DFT results

We ran r2SCAN + Landauer transport on the fcc Rh(111) / D022 Al3Ti(112) junction (listed from the bottom up, matched at 13:3 surface cells, strained by up to 2.2%, each crystal's close-packed rows turned from the last one's by 21°) (remark: this method missed its lab check on sharp joins of pure metals; an idealized interface; it has moments that may be an artifact) and found that its ASR (area-specific resistance) is 1.46 fΩ m², its mean electron reflectivity seen from the lower Rh is 82.9 %, its R̄ (incident from the upper Al3Ti) is 26.9 % and its Landauer–Büttiker conductance per unit area is 0.3771 ×10¹⁵ S/m².
When the N-decorated interface (3.5 N/nm²) between two L1_2-phase Al3Sc(111) crystals (stack order from bottom to top, close-packed directions parallel, twin-related electrodes) is calculated with LAK + Landauer transport (remark: the same calculation in r2SCAN missed its lab check on sharp joins of pure metals; an idealized interface), the ASR (area-specific resistance) is 1.71 fΩ m², the mean probability of electron backscattering at the interface is 47.9 % and the Landauer–Büttiker conductance per unit area is 0.2810 ×10¹⁵ S/m².
We ran r2SCAN + Landauer transport on the (301)[010] symmetric tilt grain boundary in θ-CuAl2 (remark: this method missed its lab check on pure metals' clean boundaries; may include another fault beside the boundary) and found that its ASR (area-specific resistance) is 0.964 fΩ m², its mean probability of electron backscattering at the interface is 47.6 % and its Landauer–Büttiker conductance per unit area is 0.4937 ×10¹⁵ S/m².
We ran PBEsol + SOC + Landauer transport on the Σ5 (430)/(100)[001] asymmetric tilt grain boundary in bcc Ta (remark: the same calculation in r2SCAN missed its lab check) and found that its ASR (area-specific resistance) is 0.734 fΩ m², its average reflection probability R for electrons incident from the (430) grain is 56.1 %, its average reflection probability R for electrons incident from the (100) grain is 57.3 % and its Landauer–Büttiker conductance per unit area is 0.7719 ×10¹⁵ S/m².
We ran r2SCAN + Landauer transport on the hcp Ru(0001) / about 7 Å of melt-quenched TiO / hcp Ru(0001) junction (minimum-energy sample out of 3 small ones, bottom layer first, close-packed directions ∥) (remark: this method missed its lab check on sharp joins of pure metals; a learned potential made the glass) and found that its ASR (area-specific resistance) is 10.6 fΩ m², its mean probability of electron backscattering at the interface is 94.7 % and its Landauer–Büttiker conductance per unit area is 0.08931 ×10¹⁵ S/m².
We ran PBEsol + Landauer transport on the hcp Ru(0001) / 4 atomic planes of fcc Al(111) / hcp Ru(0001) junction (from bottom to top, strain no more than 2.8%, close-packed rows aligned) (remark: the same calculation in r2SCAN missed its lab check on sharp joins of pure metals; an idealized interface) and found that its ASR (area-specific resistance) is 1.59 fΩ m², its mean probability of electron backscattering at the interface is 72.6 % and its Landauer–Büttiker conductance per unit area is 0.4553 ×10¹⁵ S/m².
When the Σ83 (735)[11-2] symmetric tilt grain boundary in fluorite CoSi2 is calculated with PBEsol + Landauer transport (remark: the same calculation in r2SCAN missed its lab check on pure metals' clean boundaries; may depend on the cell's size), the ASR (area-specific resistance) is 1.55 fΩ m², the mean probability of electron backscattering at the interface is 55.9 % and the Landauer–Büttiker conductance per unit area is 0.3613 ×10¹⁵ S/m².
We ran PBEsol + Landauer transport on the fcc Cu(111) / Pd3Si-terminated Fe2P-type Pd2Si(0001) junction (lower crystal first, 7:1 ratio of surface cells, max. strain 1.7%, 10° between close-packed directions of adjacent crystals) (remark: the same calculation in r2SCAN missed its lab check on sharp joins of pure metals; an idealized interface) and found that its ASR (area-specific resistance) is 2.02 fΩ m², its mean electron reflectivity seen from the lower Cu is 74.5 %, its R̄ (incident from the upper Pd2Si) is 41.1 % and its Landauer–Büttiker conductance per unit area is 0.2857 ×10¹⁵ S/m².
When the Σ19 (331)[1-10] symmetric tilt grain boundary in bcc W is calculated with r2SCAN + Landauer transport (remark: this method missed its lab check; may not be converged), the ASR (area-specific resistance) is 1.49 fΩ m², the mean probability of electron backscattering at the interface is 55.0 % and the Landauer–Büttiker conductance per unit area is 0.3689 ×10¹⁵ S/m².
When the asymmetric 33.3° tilt grain boundary about [111], (-1 7 -6)/(-2 3 -1) in fcc Cu is calculated with PBEsol + Landauer transport (remark: the same calculation in r2SCAN missed its lab check), the ASR (area-specific resistance) is 0.255 fΩ m², the average reflection probability R for electrons incident from the (-1 7 -6) grain is 23.5 %, the average reflection probability R for electrons incident from the (-2 3 -1) grain is 22.2 % and the Landauer–Büttiker conductance per unit area is 0.8950 ×10¹⁵ S/m².
When the fcc Ir(111)/TiN(111)/fcc Ir(111) junction with 11 atomic layers of N-terminated rock-salt TiN (layers given from bottom to top, coincidence supercell of 16:13:16 surface cells, strain ≤ 0.5%, close-packed directions rotated by 14° then 14° from one crystal to the next, both leads in the same orientation) is calculated with r2SCAN + Landauer transport (remark: this method missed its lab check on sharp joins of pure metals; an idealized interface; a lower structure may exist), the ASR (area-specific resistance) is 2.67 fΩ m², the mean probability of electron backscattering at the interface is 83.4 % and the Landauer–Büttiker conductance per unit area is 0.3126 ×10¹⁵ S/m².
We ran PBEsol + Landauer transport on the molybdenum–iridium interface formed by joining the bcc Mo(110) and fcc Ir(111) surfaces (most stable of 3 small samples, stacked bottom to top, 14:15 surface unit cells, max. strain 1.1%, 11° twist between close-packed directions, the two interfacial planes randomly intermixed (~25% of atoms exchanged)) (remark: the same calculation in r2SCAN missed its lab check on sharp joins of pure metals; the mixing is imposed, and needn't be stable) and found that its ASR (area-specific resistance) is 0.931 fΩ m², its mean electron reflectivity seen from the lower Mo is 48.4 %, its mean electron reflectivity seen from the upper Ir is 67.4 % and its Landauer–Büttiker conductance per unit area is 0.6220 ×10¹⁵ S/m².